{"compound": "Hf3Ge2", "space_group": "P4/mbm", "system": "Ir substituting for Ge, 1 in 12", "method": "r2SCAN+SOC", "remark": "doubtful: it includes the strain energy of another functional's geometry", "energy of substitution [eV]": 0.36}
{"compound": "δ-Ni2Al3", "system": "Cr_Al defect (6-fold site), 1/18 substitution", "method": "SevenNet-l3i5 (machine-learned potential)", "energy of substitution [eV]": 2.03}